First-principles data

Task: estimate the PBEsol result for neutral V_Ag (site 3 of 3) in Mg₆Ag₅Sn (C2/m, monoclinic) (24-atom host supercell, chemical potentials taken from the elemental phases).
Answer: E_form 0.66 eV

Task: estimate the PBEsol result for the (100) surface plane of ScGeTaO₆ (P4₂nm, tetragonal) (film thickness 4.6 Å).
Answer: surface energy γ 1.02 J/m²

Q: What does PET-MAD-S 1.6+D3(BJ) (machine-learned potential) give for ThSe₂Cl₂ (C2/m, monoclinic)?
A: The formation energy from the elements is -1.93 eV atom⁻¹.

Q: What does PBEsol+D3(BJ) give for Rb₁₀CuAuO₄Te₂ (I4/mmm, tetragonal)?
A: The formation energy from the elements is -1.07 eV atom⁻¹.

Task: estimate the WC result for Cd₂Si (Fm-3m, cubic).
Answer: density of electronic states g(E) within roughly 0.4 eV on either side of the Fermi level 0.267 states/eV per atom

Q: What does PBEsol give for Li2AgVS3Se (Cm)?
A: The median of the optical transition energies is 4.497 eV and the energy relative to the composition-weighted average of Ag₃VS₃Se and Li₃VS₃Se in their R3m forms is -12.62 meV/atom.

Task: estimate the PBEsol+DMFT result for the (110) surface plane of Ti₂V₂Mn (I4/mmm, tetragonal) (film thickness 4.3 Å).
Answer: largest persistent d-electron local moment in the paramagnet 2.244 Bohr magnetons and maximum instantaneous local moment of a d shell 2.881 Bohr magnetons

Experiment gives bulk Cr (bcc, Im-3m) a band gap of 0 eV (a metal, no gap).
Q: What does PBEsol+DMFT give for the (111) surface plane of Cr (Pm-3n, cubic) (film thickness 5.5 Å)?
A: The calculated Eg is 0.00 eV.

Task: estimate the LAK result for a 2D sheet of Cu₂MoSe₄ (P-42m, tetragonal) (2-layer stack).
Answer: calculated smallest direct gap 1.345 eV

Experimentally, P2S3 (phase not stated) has a formation enthalpy of -80 kJ/mol.
Task: estimate the r2SCAN+D4 result for P2S3 (Pnma) (remark: doubtful: it includes the strain energy of another functional's geometry).
Answer: formation energy from the elements -0.09 eV atom⁻¹

Task: estimate the HSE06 result for Rb₂NiH₄ (I4/mmm, tetragonal).
Answer: calculated Eg 2.98 eV

Q: What does PBEsol give for Cu_Fe in ScFe₄Ga (F-43m, cubic) (1 out of 16)?
A: The density of electronic states g(E) within roughly 0.4 eV on either side of the Fermi level is 0.850 states/eV per atom, the near-EF spin polarization is -14.51 %, the total spin moment per cell is 22.96 Bohr magnetons and the highest spin moment of any atom is 1.732 Bohr magnetons.

Q: What does HSE06 give for Zn substituting for In (site 6 of 6) in In3P2Sb (Cm) (1 in 18) (remark: doubtful)?
A: The substitution energy is 0.36 eV.

Task: estimate the r2SCAN+D3(BJ) result for a 2D sheet of Hf₂TaSe₆ (R-3, rhombohedral) (3-layer stack).
Answer: nearest-neighbor distance averaged over all atoms 2.617 Å, thickness between the outermost atoms 15.63 Å and mean interlayer d-spacing 6.224 Å

Task: estimate the optB88-vdW result for CrCo₅ (Cm, monoclinic) (remark: doubtful).
Answer: magnetic moment per atom 0.68 Bohr magnetons per atom

Task: estimate the LDA result for Nb_Al (11-fold site) in Cu₂Al₃ (P-3m1, trigonal) (1 out of 18) (remark: doubtful: it includes the strain energy of another functional's geometry).
Answer: substitution energy 0.95 eV